Within transition-state theory on rev-vdW-DF2//r2SCAN+rVV10, (cyclopentadienyl)trimethoxohafnium adsorbed on a full inhibitor layer of aniline (bound by aniline + OH* → C6H6N* + H2O; 4.2 per nm²), less one molecule per cell, on amorphous HfO₂ film surface with an areal OH density of 6.7/nm² (1.19 nm² cell) (remark: not checked against measurements; it binds more strongly between the inhibitors; one patch of a glass that a learned potential made; rates may be too high at low temperature; with estimated vibrations) is found to have a k_B T² d ln k_des/dT for molecular desorption at 250 °C of 0.70 eV, a log10 of the molecular desorption rate constant in s⁻¹ at 150 °C of 9.9, a log10 of the molecular desorption rate constant in s⁻¹ at 250 °C of 11.6 and a log10 of the molecular desorption rate constant in s⁻¹ at 350 °C of 12.6.

Bis(ethylcyclopentadienyl)ruthenium adsorbed on a full inhibitor layer of (dimethylamino)dimethyl(3,3,3-trifluoropropyl)silane (bound by SiMe2(C2H4CF3)(NMe2) + H* → SiC5H10F3* + C2H7N; 2.1 per nm²), less one molecule per cell, on amorphous SiO₂ film surface with an areal OH density of 4.1/nm² (1.45 nm² cell) was studied in transition-state theory on rev-vdW-DF2//r2SCAN+rVV10 (remark: not checked against measurements; one patch of a glass that a learned potential made; the slab has a lower form; with estimated vibrations), where its k_B T² d ln k_des/dT for molecular desorption at 250 °C equals 0.93 eV, its log10 of the molecular desorption rate constant in s⁻¹ at 150 °C equals 7.2, its log10 of the molecular desorption rate constant in s⁻¹ at 250 °C equals 9.3 and its log10 of the molecular desorption rate constant in s⁻¹ at 350 °C equals 10.7.